Computed values

[DFT-PBEsol] wurtzite AlN with Ca on 12.5% of the cation sites and Zr on 12.5% of the cation sites, stress-free, one quasi-random Al36Ca6Zr6N48 cell, uniform polarization reversal through the layered hexagonal structure (remark: the same calculation in r2SCAN+rVV10 missed its lab check; real films switch at far lower fields): intrinsic E_c from the steepest slope of the path (forward) = 17.2 MV/cm, backward intrinsic coercive field (maximum-slope estimate from the switching path) = 15.7 MV/cm
[rev-vdW-DF2] adsorbed SiOC(CF₃)(CHC(CF₃)(O)) on Ir(211) (remark: this method missed its lab check): ΔE_f (references: H₂O(g), CH₄(g), SiH₄(g), HF(g), H₂(g)) = 4.92 eV